Computed values

Compound & Space group & System & Theory & Remark & Result & expt. \\
\hline
Li$_2$AuSn & F$\bar{4}$3m, #216 & - & PBE & - & lowest zone-centre optic mode frequency (negative when imaginary) 109.7 1/cm & - \\
MnPdPtNi & Pmmm, #47 & on the lattice of MnCoPtNi & PBE & - & mean nearest-neighbour distance 2.611 Å; ⟨d⟩ from the Pd site to its 12 NNs 2.617 Å & - \\
SnSi$_2$ & P6/mmm, #191 & - & r2SCAN & - & E$_f$ 0.59 eV per atom & - \\
spinel Lu$_2$CdSe$_4$ & - & +1% biaxial strain in the (110) plane & PET-OMat-S (machine-learned potential) & - & volume 28.5 Å3/atom & - \\
NaTlO$_2$ & R$\bar{3}$m, #166 & - & revPBE+D3(BJ) & - & volume 13.6 Å3/atom & - \\
YNbO$_4$ & Imm2, #44 & - & PBE & doubtful & direction-averaged hole mass m$_h$ (harmonic mean) 4.871 m_e & - \\
SrPbZrTiO$_6$ & P4mm, #99 & -1.5% uniaxial strain along [001] & PBEsol & - & energy relative to the unstrained structure 1.260 meV/atom; uniaxial stress (tension positive) -1.954 GPa & - \\
Ti$_2$N$_2$O & Cmc2$_1$, #36 & - & PBE & - & conduction-band effective mass 0.94 m_e & - \\
Ag2CuSn & P21/m & +1% biaxial strain in the (001) plane & PBEsol & - & first-shell Ag bond distance (max.) 3.118 Å; lattice strain perpendicular to the (001) planes -1.695 % & - \\
LaPb2TaO6 & Pmm2 & - & r2SCAN & - & conduction-band effective mass 0.41 m_e & - \\
WMoSe$_2$Te$_2$ & Cm, #8 & - & LDA & - & direction-averaged hole mass m$_h$ (harmonic mean) 1.335 m_e & - \\
TiVC & P3m1, #156 & - & MACE-MPA-0 (machine-learned potential) & - & E$_f$ -0.56 eV per atom & - \\
Hg2CuSn & Fm-3m & - & PBE & - & E$_f$ 0.29 eV per atom & - \\
PbGe$_{11}$ & P3m1, #156 & - & r2SCAN & - & lowest zone-centre optic mode frequency (negative when imaginary) 28.19 1/cm & - \\
CaSnPbCl$_6$ & P312, #149 & - & PBEsol & - & conduction-band effective mass 0.61 m_e & - \\
In8As5Sb3 & Pmm2 & Pmm2 order with 54% unlike pairs & PET-OMat-S (machine-learned potential) & - & polycrystalline shear modulus in the Voigt-Reuss-Hill approximation 21.40 GPa; Young's modulus E in the Hill approximation 55.07 GPa; energy relative to the Pm ordering -1.763 meV/atom; Poisson's ratio ν$_H$ in the Hill approximation 0.286; empirical Vickers hardness estimate 3.232 GPa; longitudinal wave speed c$_L$ in a polycrystal 3.656 km s⁻¹ & - \\
CdGeBr$_6$ & - & sheet & LDA & - & electron affinity χ 5.42 eV & - \\
CuZnS$_2$ & P3m1, #156 & - & PBEsol & - & volume 18.0 Å3/atom & - \\
HfZr$_5$N$_6$ & P$\bar{6}$m2, #187 & +0.75% shear strain between [0001] and [1-100] & PET-OMat-S (machine-learned potential) & - & energy relative to the unstrained structure 0.246 meV/atom; shearing stress 0.812 GPa & - \\
GeS & - & sheet, -1.2% uniaxial strain in its plane, at right angles to a shortest lattice vector & PBEsol & doubtful & unit-cell parameter b 3.984 Å & - \\
A-type Lu2O3 & P-3m1 & - & GW (G0W0 from PBE) & doubtful & theoretical direct gap E$_g$,dir 4.196 eV & Lu2O3 (cubic, Ia-3): band gap 5.8 eV \\
GaAl2Sb3 & P3m1 & - & PBEsol & - & polycrystalline shear modulus in the Voigt-Reuss-Hill approximation 29.58 GPa; Young's modulus E in the Hill approximation 74.90 GPa; elastic modulus C$_{11}$ 98.05 GPa; elastic modulus C$_{12}$ 33.85 GPa; elastic modulus C$_{13}$ 28.19 GPa & - \\
NaBeSb & P6$_3$/mmc, #194 & - & HSE06@PBE & - & theoretical direct gap E$_g$,dir 2.142 eV & - \\
FeSbAs & Pmn2$_1$, #31 & -0.5% biaxial strain in the (001) plane & PBE & - & energy relative to the unstrained structure 0.849 meV/atom; avg. in-plane stress (+ = tension) -1.474 GPa & - \\
Na$_2$CaNI & P4/mmm, #123 & -3% uniaxial strain along [100] & PBE+D2 & - & volume 21.4 Å3/atom & - \\
Ti$_2$Mo$_9$Cu & C2/m, #12 & - & SevenNet-0 (machine-learned potential) & - & volume 15.5 Å3/atom & - \\
ordered Hf$_{0.75}$Zr$_{0.25}$Se$_2$ & P2/m, #10 & +0.75% biaxial strain in the (100) plane & HSE06@PBE & - & theoretical band gap 0.96 eV & - \\
SmLaRh$_2$Ni$_2$ & Imm2, #44 & - & PBEsol & - & volumetric mass density 10.23 g/cm^3; mean nearest-neighbour distance 2.706 Å; unit cell dimension a 5.061 Å; unit-cell parameter b 5.384 Å; unit-cell parameter c 7.297 Å; ⟨d⟩ from the Ni site to its 6 NNs 2.574 Å & - \\
NiBr$_2$ & P$\bar{3}$m1, #164 & started as C2/m & r2SCAN & doubtful: it includes the strain energy of another functional's geometry & relative energy vs. the P42/mnm polymorph -318.9 meV/atom & - \\
Sr$_2$CdMoS$_6$ & I4/m, #87 & - & PET-OMat-S (machine-learned potential) & - & lowest zone-centre optic mode frequency (negative when imaginary) -111.9 1/cm & - \\
RbNa$_2$NiO$_3$ & Pmmn, #59 & - & r2SCAN & - & total magnetic moment per atom 0.00 Bohr magnetons per atom & - \\
WSSe & - & sheet & PBEsol & doubtful & electron affinity χ 4.00 eV & - \\